According to r2SCAN, ZnBa4O (space group Cmcm, #63) has a ΔH_f of -1.0 eV per atom.

At the HSEsol level, Ge2Te3 (space group C2/c) shows a ΔH_f of 0.0 eV per atom.

At the r2SCAN level, Co5Ba5O14 (space group P-3m1, #164) shows a ΔH_f of -2.1 eV per atom.

At the r2SCAN level, Ba4P (space group R-3m, #166) shows a ΔH_f of -0.6 eV per atom.